DFT results

VCr3Ni3 (Pm, no. 6) | r²SCAN | volumetric mass density 7.66 g/cm3 | formation energy with respect to competing phases 71 meV/atom | cohesion energy 4.21 eV/atom | electronic DOS g(EF) 0.58 per eV per atom
Zn3MnO4 (P3m1, no. 156) | r2SCAN+U | volumetric mass density 5.37 g/cm3 | formation energy with respect to competing phases 10 meV/atom
LaMn3C (R-3m, no. 166) | r²SCAN | volumetric mass density 6.77 g/cm3 | cohesion energy 4.07 eV/atom | electronic DOS g(EF) 0.609 per eV per atom
Cu3SnO5 (P1, no. 1) | r2SCAN+rVV10 | volumetric mass density 6.67 g/cm3 | formation energy with respect to competing phases 97 meV/atom | cohesion energy 4.43 eV/atom